First-principles data

1. Si(100)-2×1 with the dangling bond of every dimer atom saturated by one F, etch step ClF(g) → Cl (on the site's own Si) + F (on a further Si and a further Si), with the surface's Si-Si parted (the first reaction of ClF near the Si-Si dimer bond of (*Si)2(*SiF)SiF), simulation box with 1.18 nm² in-plane area: r2SCAN+rVV10 μ⊥(TS) − μ⊥(initial surface) per cell, positive toward the vacuum -0.02 e Å, TS Hirshfeld charge (reacting F atom) -0.08 e, TS Hirshfeld charge (reacting Cl atom) 0.04 e, change in outward dipole moment per cell from the initial surface to the adsorbed products -0.07 e Å
2. α-cristobalite SiO2(101) with 4.9 single silanols per nm², reaction O-TaCl2(OH)2* + H2O → O-TaCl(OH)3* + HCl (co-reactant's ligand exchange; following O-H* + TaCl5 → O-TaCl4* + HCl and then O-TaCl4* + H2O → O-TaCl3(OH)* + HCl and then O-TaCl3(OH)* + H2O → O-TaCl2(OH)2* + HCl; the grafted Ta is bonded to one O and one OH of the surface), 1.63 nm² cell: r2SCAN+rVV10 (remark: the saddle may be that of another motion) change in the slab's outward dipole per supercell on going from the initial surface to the saddle point 0.05 e Å